transition-state theory on r2SCAN+rVV10 (no better than guessing on published processes) predicts that the initial uptake of tricarbonyl(trimethylenemethane)ruthenium after the inhibitor aniline (100 Pa; a layer with a one-molecule gap in each cell wherever it stays) on clean (0001) face of ruthenium versus the (0001) face of β-Si3N4 carrying 6.0 OH and 6.0 NH groups per square nanometer (10 Pa precursor partial pressure) (remark: this method missed its lab check on sticking probabilities; first steps on ideal surfaces, not a film's selectivity; the slab has a lower form; this approach missed its lab check on selectivity; uptake on Ru(0001) may be too high; uptake on hydroxylated Si3N4 may be too low) has a lg of the uptake rate on Ru(0001) relative to that on hydroxylated Si3N4, at 150 °C of 14.7 and a lg of the uptake rate on Ru(0001) relative to that on hydroxylated Si3N4, at 250 °C of 13.7.